Crystal	Method	Remark	Result
Ag(001)/PbO(001) (litharge type) stack	r²SCAN+rVV10	-	equilibrium interfacial distance d_0 2.76 Å
Ir₂Si in contact with AlGaN₂(0001)	r²SCAN with HSE06 band edges	this method failed its lab check	electron injection barrier 2.03 eV; hole injection barrier 2.15 eV
CuZn in contact with α-Ga₂O₃(0001)	r2SCAN	-	energy per unit interface area 1.14 J/m²
BiIn0.5Sc0.5O3/Ca0.5Pb0.5Hf0.75Ti0.25O3 interface (substrate: BiIn0.5Sc0.5O3(001))	a dielectric-dependent hybrid + SOC	this method failed a lab check: barrier for electrons	conduction band offset ΔE_c (positive if lower in BiIn0.5Sc0.5O3) 0.058 eV
I-42d AgGaSe2(103) on I-42d CuGaTe2(103)	r²SCAN+rVV10 with dielectric-dependent hybrid r²SCAN band edges	not checked against measurements	valence band offset ΔE_v (positive if lower in CuGaTe₂) -0.95 eV; conduction band offset ΔE_c (positive if lower in CuGaTe₂) -0.48 eV
NbB in contact with BeTe(110)	r2SCAN	-	energy per unit interface area 1.63 J/m²
film of CrBr₃(0001) on WS₂(0001)	r²SCAN+rVV10 with HSE06 band edges	-	valence band offset ΔE_v (positive if lower in WS₂) -2.03 eV; conduction band offset ΔE_c (positive if lower in WS₂) -0.53 eV
Ca₂SnO₄(101) with an Ag₂MoO₄(110) overlayer	r²SCAN+rVV10	-	work of separation W_sep 1.56 J/m²; shortest film–substrate distance 2.09 Å; interface dipole (ID) 0.77 eV